{"compound": "monoclinic PbTeO3 (lead(II) tellurite)", "space_group": "P2_1/m", "method": "r²SCAN+rVV10", "change of the mean refractive index with pressure [10⁻³ per GPa]": 33.94, "largest stress-optic coefficient [per TPa]": 57.7, "largest acousto-optic figure of merit for longitudinal sound [10⁻¹⁵ s³/kg]": 175.97, "largest Brillouin figure n⁷p²/ρv [10⁻⁹ m² s/kg]": 1282.3}